Simulation summary

PBEsol ΔSCF on r2SCAN+rVV10 geometries gives a Si atom (in SiH3; bonded to 3 H, and to N of the surface) of reacted SiH4 (split into SiH3 (on N) and H (on Al)) on bare (10-10) face of AlN (adsorption density 1.08 nm⁻²) (remark: its lab check passed, but had no case like this; other products may be lower) a core-level Si 2p3/2 binding energy (from the vacuum level of the adsorbate-free surface, calibrated to one measured line) of 106.22 eV. r2SCAN gives an In atom (bonded to 4 O; to 5 O without the defect; 2.74 Å from the defect) at an O vacancy holding two H (charge +2; as one H on metal and a hydroxyl; the missing O was bonded to 2 In, 1 Ga and 1 Zn; nearest metals Ga at 1.9 Å, Zn at 2.4 Å, In at 2.7 Å, In at 3.0 Å and In at 3.7 Å) in amorphous In-Ga-Zn-O (In:Ga:Zn = 3:2:1) (remark: not checked against measurements; a learned potential made the glass; without the cell's charged background, about 0.2 eV higher per unit of positive charge; with the core hole its sign may differ) an initial-state In 1s binding-energy shift (relative to its element's mean in the defect-free film) of 0.67 eV and an initial-state In 1s binding-energy shift (relative to the same atom without the defect) of 0.32 eV. detailed balance with unit sticking on optB88-vdW//rev-vdW-DF2 predicts that MoOCl adsorbed on Mo/Si-terminated tetragonal MoSi2(110) (remark: the same calculation in rev-vdW-DF2 missed its lab check on binding energies) has a log10 of the desorption rate constant in s⁻¹ (200 °C) of -37.5, a log10 of the desorption rate constant in s⁻¹ (300 °C) of -27.7 and a log10 of the desorption rate constant in s⁻¹ (400 °C) of -20.9. HISS predicts that substitutional germanium on the silicon site (Ge_Si) in beta-N4Si3 (net spin moment: 0 μB for charge 0, 1 μB for charge -1) (remark: one charge is never the lowest (negative U); such values missed their lab check) has a relaxation energy (charge 0, from the geometry of charge -1) of 1.81 eV, a Huang Rhys factor (charge 0, from the geometry of charge -1) of 36, an effective phonon energy (charge 0, along the 0/-1 configuration coordinate) of 46 meV, an effective phonon energy (charge -1, along the 0/-1 configuration coordinate) of 44 meV and an emission width at 0 K (hole capture at charge -1) of 0.74 eV. HSE06 predicts that the indium–vacancy pair (V_Si–In_Si) in diamond cubic Si in Fd-3m (charge 0, spin 1/2, about C2h symmetry, nucleus: Si with 4 Si at 2.36 to 2.38 Å, 3.93 Å from the atom with the most spin, mean of 2 alike) (remark: sensitive to the k-mesh) has a net spin on the atom (in its Voronoi cell) of 0.014 electrons, a net s spin on the atom (in its PAW sphere) of 0.001 electrons and a net p spin on the atom (in its PAW sphere) of 0.006 electrons. HSE06 on r2SCAN geometries predicts that an O atom (neighbours Ga at 1.82 Å (which has 3 O), Zn at 1.92 Å (4 O), In at 2.14 Å (6 O); 2.72 Å from the defect) at an O vacancy (charge +1; the missing O was bonded to 1 Ga and 3 Zn; nearest metals Ga at 1.6 Å, Zn at 2.0 Å, Zn at 2.1 Å, Zn at 2.3 Å and Zn at 3.3 Å) in amorphous In-Ga-Zn-O (In:Ga:Zn = 1:1:2) (remark: not checked against measurements; a learned potential made the glass; this form is never the stable one in HSE06) has an isotropic ¹⁷O hyperfine coupling of -38.4 MHz, a principal ¹⁷O hyperfine value (smallest in size) of -26.4 MHz, a principal ¹⁷O hyperfine value (middle in size) of -26.6 MHz and a principal ¹⁷O hyperfine value (largest in size) of -62.2 MHz. r2SCAN gives B on C's site next to N on C's site in 4H-SiC in P63mc (4H polytype, charge 0, on the C site with 4 Si at 1.89 Å and the C site with 4 Si at 1.88 to 1.90 Å, atom: N with 4 Si at 1.88 to 1.95 Å, part of the defect) a Bader charge of N (ground state) of -2.30 e. HSE06 on r2SCAN+rVV10 geometries gives wurtzite AlN doped with Sc (33.3% of all cation sites), with the dopants restricted to alternating c-planes (Al32Sc16N48 periodic cell, no epitaxial constraint, relaxed lattice) (remark: this method missed its lab check) a theoretical band gap (counting any defect levels) of 4.79 eV. r2SCAN+rVV10//rev-vdW-DF2 predicts that SiI3OCH(CH3)2_ad → SiI2OCH(CH3)2_ad + I_ad on TiSi2(021) (C49 phase, Si termination, axes b > c > a) (remark: not checked against measurements) has a reaction energy (each species adsorbed separately) of -1.68 eV. G0W0@r2SCAN + r2SCAN relaxation energies predicts that substitutional nickel on the titanium site (Ni_Ti) in rutile O2Ti (remark: less sure for a partly filled d or f shell; the host's gap is unsure; not converged with the cell's size; not checked against measurements) has a transition level above valence band (0/-1) of 0.89 eV. ωB97M-V/SMD//B3LYP-D4 with 12 explicit outer waters predicts that the aqueous equilibrium [Fe(H2O)6]³⁺ + C10H12N2O8⁴⁻ ⇌ [Fe(C10H12N2O8)(H2O)]⁻ + 5 H2O (ligand, in any protonation state: ethylenediaminetetraacetate) (remark: this method missed its lab check; the method's mean absolute error on like measurements is 1.8 log units; a ligand is largely a radical, so the oxidation state is only formal) has a log10 of the binding constant at 25 °C of 43.6 and a standard Gibbs energy of reaction at 25 °C of -249.1 kJ/mol. r2SCAN on r2SCAN+rVV10 geometries gives the reaction Si-N + H2O → Si-OH + H-N of one molecule with one Si-N bond in hydrogenated amorphous silicon carbonitride (a-SiCN:H, 39 at.% H, Si36N22C28H54 cell) (one site selected for a low-lying product, d(Si–N) = 1.79 Å, ∠Si–N–Si = 112° and 127° involving this bond, attacked Si with 4 N neighbors, leaving N with 3 Si) (remark: not checked against measurements; the glass is a bond-switching model) an energy of the molecule beside the bond before it reacts (relative to the free gas and the empty glass) of 1.31 eV. RPBE//rev-vdW-DF2 gives the reaction CH3CHCH2* → CH3CHCH* + H* on N/Ti-terminated TiN(100) an energy of the transition state relative to the gas-phase reactant of 1.55 eV. HSE06 gives C on O's site in HfO2 in P42/nmc a distance from the C atom to its nearest neighbour, O (charge +6) of 1.26 Å, a displacement of the C atom from the lattice site (charge +6) of 1.98 Å, a distance from the C atom to its nearest neighbour, Hf (charge -2) of 2.08 Å and a displacement of the C atom from the lattice site (charge -2) of 0.20 Å. LDA gives Y-doped layered hexagonal GaN (8.33% of cation sites, layers held flat) (wz (0001) in-plane lattice, ε_∥ = -2%, 1 SQS, Ga44Y4N48) (remark: not checked against measurements) an energy relative to the wurtzite film of 593.2 meV per formula unit. harmonic transition-state theory on r2SCAN+rVV10//rev-vdW-DF2 gives RhCl(CO)2(a) → RhCl(CO)(a) + CO(a) on chlorine-precovered rhodium (111) at 3.0 Cl nm⁻² (in-plane cell area 1.01 nm²) (remark: the same calculation in rev-vdW-DF2 missed its lab check on clean surfaces' barriers; the slab's lower magnetic state isn't used) a log10 of the forward rate constant in s⁻¹ (200 °C) of 11.7, a log10 of the forward rate constant in s⁻¹ (300 °C) of 12.0, a log10 of the forward rate constant in s⁻¹ (400 °C) of 12.1, a log10 of the backward rate constant in s⁻¹ (300 °C, per site at unit coverages) of 7.5 and a log10 of the reaction probability per collision from the gas (300 °C, if the layer doesn't block it) of 0.0. rev-vdW-DF2 predicts that TiBr4 on θ = 0.25 ML O (fcc hollows, 2×2) on Ir(111) (molecular adsorption, coverage 0.98 nm⁻²) (remark: at best metastable, as a reacted form is lower in r2SCAN+rVV10; a bond of the surface opens) has a shortest bond from adsorbate Ti to surface O of 1.72 Å. r2SCAN predicts that W interstitial in a-Ta75Si25 (initially placed in the largest voids and relaxed, averaged over sites) (remark: not checked against measurements; a learned potential made the glass) has a solution energy (against bulk W) of 1.50 eV. PBE0-D3(BJ)//ωB97X-D3(BJ) predicts that the reaction HONO(g) + e⁻ → N(OH)⁺(g) + O(g) + 2e⁻ (parent molecule: nitrous acid) has a thermochemical threshold energy at 0 K of 15.23 eV. r2SCAN-D4//ωB97X-D3(BJ) gives the gas-phase dissociative electron attachment e⁻ + Si(NMe2)3(OEt) → Si(NMe2)2(OEt)⁻ + NMe2 (remark: not checked against measurements) a thermochemical threshold energy at 0 K of 2.89 eV. r2SCAN+rVV10 predicts that bilayer H-MoTe2 at 0° twist with the stacking sequence AbA BcB (planes listed from the bottom, A/B/C for anions, doped via symmetric top and back gates, Fermi-Dirac smearing of 300 K, coordinates frozen, lower vacuum potential subtracted from upper, both extrapolated to halfway between the outermost atoms) (remark: this method missed its lab check) has an electrostatic potential step with 3×10¹³ holes per cm² of -12.1 mV, an electrostatic potential step with 1×10¹³ holes per cm² of -26.6 mV, an electrostatic potential step with 0.3×10¹³ holes per cm² of -41.0 mV, an electrostatic potential step with no carriers of -51.8 mV, an electrostatic potential step with 0.3×10¹³ electrons per cm² of -42.1 mV and an electrostatic potential step with 1×10¹³ electrons per cm² of -30.6 mV. B2GP-PLYP-D3(BJ)//ωB97X-D3(BJ) predicts that the gas-phase dissociative ionization e⁻ + CuH(dmap) → CuH⁺ + dmap + 2 e⁻ (dmap: 1-dimethylamino-2-propoxo) (remark: not checked against measurements) has a thermochemical threshold energy at 0 K of 12.32 eV. HISS gives an interstitial N2 molecule in 10:1:1 amorphous In-Ga-Zn oxide (ratio In:Ga:Zn) (at a site beside a void where it rests at charge 0 as an N2 molecule, with N bonded to In at 2.64 Å, and N bonded to In at 2.47 Å, Fermi level at the conduction band minimum, against N2 gas) (remark: a learned potential made the glass; not checked against measurements; without dispersion; one site in one model; includes a lasting rearrangement of the glass) a formation energy (charge 0) of 1.67 eV. ωB97M-V/SMD//B3LYP-D4 gives the aqueous cleavage of the Si-N bond of Si(CH3)(NH2)2-NHSiH3 (a cluster model of SiCN) by HF with H3O⁺ (3 further explicit waters, etchant at 1 mol/L, its parts already together, associative path) (remark: this method missed its lab check; in ωB97M-V/SMD it lies below a neighboring minimum, so is no barrier from that side) a Gibbs energy of the second transition state relative to the separated reactants (2 H transfers, 25 °C) of -55.9 kJ/mol and a Gibbs energy of the third transition state relative to the separated reactants (H transfer, 25 °C) of -54.0 kJ/mol. ωB97M-V//PBE0-D3(BJ) gives the gas-phase reaction PtO2 → Pt + O2 (remark: not checked against measurements; unsure, as CCSD(T) disagrees; spin-orbit coupling is treated only roughly; a ground state's spin is unsure) a reaction enthalpy at 298 K of 229.8 kJ/mol. r2SCAN+rVV10 predicts that TiCl4 adsorbed on bare amorphous InGaZnO4 (coverage 0.86 per nm², intact) (remark: one small patch, and a learned potential made the glass) has a deformation energy of the surface of 1.53 eV, a deformation energy of the adsorbate of 3.10 eV, an interaction energy of the deformed adsorbate and surface of -7.81 eV, a nonlocal dispersion term of the adsorption energy of -0.57 eV, a zero-point energy change on adsorption of 0.03 eV and a highest harmonic wavenumber of the adsorbate of 456 cm-1. HSE06 ΔSCF on r2SCAN+rVV10 geometries gives a C atom (in C12H29HfN3; bonded to 2 H, N and C; one of 5 alike) of the adsorbed product of the step O-Hf(NEt2)3* + H → O-Hf(NEt2)2(NEtCHMe)* + H2 (earlier: Hf(NEt2)4 binds at O-H and loses NEt2 as HNEt2) on α-cristobalite SiO2(101) with 4.9 single silanols per nm² (coverage 0.61 per nm²) (remark: its lab check passed, but had no case like this; the product may have lower forms) a core-level C 1s binding energy (from the vacuum level of the adsorbate-free surface, calibrated to one measured line) of 290.76 eV. ωB97X-D3(BJ) predicts that gaseous SnCl3(OCH2CF3) (name: trichloro(2,2,2-trifluoroethoxo)tin) has a shortest Sn-Cl distance (center to ligand) of 2.272 Å, a longest Sn-Cl distance (center to ligand) of 2.282 Å, a Sn-O distance of 1.940 Å, a smallest Cl-Sn-Cl angle of 108 degrees, a largest Cl-Sn-Cl angle of 112 degrees and a smallest Cl-Sn-O angle of 105 degrees. DD-RSH-CAM gives substitutional antimony on the aluminum site (Sb_Al) in cubic AlAs4In3 in P-43m (alloy with ordered site occupancies) a distance from the Sb atom to its nearest neighbour, As (charge +2) of 2.61 Å and a displacement of the Sb atom from the lattice site (charge +2) of 0.00 Å. scalar-relativistic LDA gives the Sr + I system (two neutral atoms in free space) (most stable electronic state found, E = 0 for the dissociated atoms) (remark: not checked against measurements) an interaction energy (0.8 Å apart) of 607.2 eV, an interaction energy (0.9 Å apart) of 385.6 eV, an interaction energy (1 Å apart) of 256.4 eV, an interaction energy (1.1 Å apart) of 175.9 eV, an interaction energy (1.2 Å apart) of 122.1 eV and an interaction energy (1.3 Å apart) of 85.41 eV. HSE06 gives a nitrogen interstitial defect (N_i) in monoclinic HfO4Zr in Pc (polar orthorhombic phase, Hf and Zr in alternate (001) planes, charge -2, spin 1/2, about C1 symmetry, nucleus: O with 1 N at 2.05 Å, 3 Zr at 2.12 to 2.75 Å and 1 Hf at 2.14 Å, part of the defect, 2.05 Å from the atom with the most spin) (remark: this charge is never the stable one) a principal ¹⁷O hyperfine value (smallest in size) of -54.8 MHz, a principal ¹⁷O hyperfine value (middle in size) of -55.2 MHz, a principal ¹⁷O hyperfine value (largest in size) of -157 MHz and a core-polarization part of the isotropic ¹⁷O hyperfine coupling of 28.5 MHz. r2SCAN+rVV10//rev-vdW-DF2 predicts that Ti(CH2)(CH3) adsorbed on Al-terminated Al3Ti(110) (remark: the same calculation in rev-vdW-DF2 missed its lab check; may include the slab's own magnetism) has a formation energy (against Ti(s), CH4(g) and H2(g)) of 0.81 eV.